Computed values

When a surface Ir atom (bonded to 9 Ir, and to Cl and Ti of the adsorbate; 0.1 Å above the adsorbate-free surface's top heavy atom; one of 2 alike) beside the adsorbed product of the step TiCl4 → TiCl3* + Cl* on uncovered (111) face of iridium (at a coverage of 0.98/nm²) is calculated with r2SCAN ΔSCF on r2SCAN+rVV10 geometries (remark: its lab check passed, but had no case like this; the product may have lower forms), the BE(Ir 4f7/2) relative to the Fermi edge with single-line experimental calibration is 60.45 eV, the binding energy offset of the iridium 4f7/2 photoemission peak from the substrate's own peak is -0.36 eV, the initial-state contribution to the Ir 4f7/2 core-level shift relative to the substrate peak is -0.37 eV and the Ir 4f7/2 final-state shift vs. the substrate line is 0.01 eV.